First-principles data

DFT-r2SCAN predicts that Ba2Ru7O18 (P-1) has a rms displacement at 298 K (O, a) of 0.077 Å, a rms displacement at 298 K (O, b) of 0.075 Å and a rms displacement at 298 K (O, c) of 0.076 Å. r²SCAN+U predicts that Mn3(PO4)2 (P21/c) has a rms displacement at 298 K (Mn, a) of 0.098 Å, a rms displacement at 298 K (Mn, b) of 0.102 Å, a rms displacement at 298 K (Mn, c) of 0.090 Å, a rms displacement at 298 K (P, a) of 0.073 Å, a rms displacement at 298 K (P, b) of 0.072 Å and a rms displacement at 298 K (P, c) of 0.079 Å. r²SCAN+rVV10 predicts that BaLaCuTe3 (P21/m) has a rms displacement at 298 K (Ba, a) of 0.116 Å, a rms displacement at 298 K (Ba, b) of 0.105 Å, a rms displacement at 298 K (Ba, c) of 0.123 Å, a rms displacement at 298 K (La, a) of 0.104 Å, a rms displacement at 298 K (La, b) of 0.094 Å and a rms displacement at 298 K (La, c) of 0.121 Å. DFT-r2SCAN gives Ba2B2O5 (P21/c) a rms displacement at 298 K (O, a) of 0.130 Å, a rms displacement at 298 K (O, b) of 0.102 Å and a rms displacement at 298 K (O, c) of 0.125 Å.